First-principles data

When SiGeTe2I2 in P-1 is calculated with rVV10 (remark: doubtful: it relaxed to a cell whose proportions differ from the given one's by over 8%), the incompressibility is 20 GPa.

We ran PET-OMat-S (machine-learned potential) on BeCdSi2Bi4 in I-4 and found that its incompressibility is 41 GPa.

We ran HSE06 hybrid DFT on In3Os in P42/mnm and found that its incompressibility is 107 GPa.

When BiSrSe3 in C2/m is calculated with DFT (PBEsol), the incompressibility is 31 GPa.

We ran PET-OMat-S (machine-learned potential) on NiCuCo2Zr8 in P422 and found that its incompressibility is 104 GPa.

We ran HSE06 hybrid DFT on Al2Co2Ge in P-3m1 and found that its incompressibility is 170 GPa.

When Zn4SSe2Te in Amm2 is calculated with Stillinger-Weber (force field), the incompressibility is 80 GPa.

When InAl4P3As2 in Imm2 is calculated with GFN1-xTB (tight binding), the incompressibility is 67 GPa.

When Ir3Ni5Ta4 in C2/m is calculated with MACE-MPA-0 (machine-learned potential), the incompressibility is 254 GPa.

We ran GFN1-xTB (tight binding) on Ga5NP4 in I-4 and found that its incompressibility is 71 GPa.

When Pd2HfO6 in P-31m is calculated with DFT (PBEsol), the incompressibility is 219 GPa.

When TiMo2Pt in P42/mmc is calculated with DFT (PBEsol), the incompressibility is 250 GPa.

We ran DFT (PBEsol) on Y4AsTe3 in Cmmm and found that its incompressibility is 69 GPa.

When Zn5Cd2MgTe8 in P3m1 is calculated with PET-OMat-S+D3(BJ) (machine-learned potential), the incompressibility is 43 GPa.

We ran DFT (PBEsol) on In4LaY in F-43m and found that its incompressibility is 65 GPa.

When SnZnY2N4 in Pm is calculated with MACE-MPA-0+D3(BJ) (machine-learned potential), the incompressibility is 84 GPa.

When AlGaSTe2 in Cc is calculated with DFT (PBEsol), the incompressibility is 25 GPa.

When GaCdCsCl6 in P312 is calculated with DFT (PBEsol), the incompressibility is 18 GPa.

We ran SevenNet-l3i5 (machine-learned potential) on GaNi2La2 in Immm and found that its incompressibility is 82 GPa.

We ran DFT (PBEsol) on Ga3BN2P2 in P-4m2 and found that its incompressibility is 146 GPa.

When Sn3PdAu4 in Pmm2 is calculated with PET-MAD-S 1.6 (machine-learned potential), the incompressibility is 87 GPa.

We ran DFT (PBEsol) on Cd2RbBO3Cl2 in R32 and found that its incompressibility is 23 GPa.

When VGeP in I4mm is calculated with HSE06 hybrid DFT, the incompressibility is 158 GPa.

We ran PET-OMat-S+D3(BJ) (machine-learned potential) on BeCsP in P4/nmm and found that its incompressibility is 24 GPa.